DFT results

Task: estimate the GGA-PBEsol result for CuRh (space group Amm2, no. 38).
Answer: phonon-limited resistivity at 300 K 31.8 μΩ cm

Task: estimate the PET-OMat-S (machine-learned potential) result for AlCoRuZr (space group F-43m, no. 216).
Answer: longitudinal speed of sound in a polycrystal 6.127 km/s, transverse speed of sound in a polycrystal 3.335 km/s and elastic Debye temperature 451.7 K

Task: estimate the evGW0@r²SCAN result for YInGa2N4 (space group I-4).
Answer: calculated band gap 2.32 eV

Q: What does SCAN+rVV10 give for BaSrAu4O4 (space group I-4m2)?
A: The hole mass (harmonic mean over directions) is 0.350 m_e.

Q: What does r²SCAN give for AlGaSe3TeZn (space group P1, no. 1)?
A: The calculated smallest direct gap is 2.180 eV.

Q: What does LMBJ give for ordered In0.25Ga0.75As0.5Sb0.5 (space group Pm, no. 6)?
A: The electron effective mass is 0.06 electron masses.

Task: estimate the r²SCAN result for BeCd2S5Zn2 (space group Imm2, no. 44).
Answer: volume 20.6 Å³ per atom

Q: What does r²SCAN give for AlAsGaN (space group P3m1, no. 156) (remark: without LO-TO splitting)?
A: The highest zone-center phonon is 720 cm⁻¹.

Task: estimate the MACE-MPA-0 (machine-learned potential) result for ordered SnPbS0.5Se1.5 (space group R3m, no. 160) (remark: without LO-TO splitting).
Answer: highest zone-center phonon 211 cm⁻¹

Task: estimate the HSE06 result for PbSSeSn (space group P2/m, no. 10) (-1.5% uniaxial strain parallel to [100]).
Answer: energy relative to the unstrained cell 1.776 meV/atom and uniaxial stress, positive in tension -0.851 GPa

Q: What does LDA give for LaSi2Al2 (space group I4/mmm)?
A: The density of states within about 0.2 eV of the Fermi level is 0.527 states/eV per atom.

Task: estimate the r²SCAN result for Bi3S12Sb3Sc2 (space group R3, no. 146).
Answer: volume 26.5 Å³ per atom

Q: What does GGA-PBEsol give for ordered Hf0.5Zr0.5WGe (space group I4mm, no. 107) (lattice fixed to that of HfZrV2Ge2)?
A: The lowest optical phonon at the zone centre (negative if imaginary) is 106.1 cm⁻¹.

Q: What does GGA-PBEsol give for AuBrClINa4 (space group P2/m, no. 10)?
A: The volume is 26.7 Å³ per atom.

Task: estimate the N12 result for CdH6IrLi (space group F-43m, no. 216).
Answer: hole mass (harmonic mean over directions) 0.711 m_e, shear modulus (Hill average) 28.26 GPa, Young's modulus (Hill average) 74.15 GPa, elastic constant C11 100.8 GPa and elastic constant C12 48.23 GPa

Q: What does DD-RSH-CAM give for B2BaGeO6 (space group R-3, no. 148) ([0001] axis strained by +1.5%, remaining dimensions unchanged)?
A: The calculated smallest direct gap is 8.776 eV.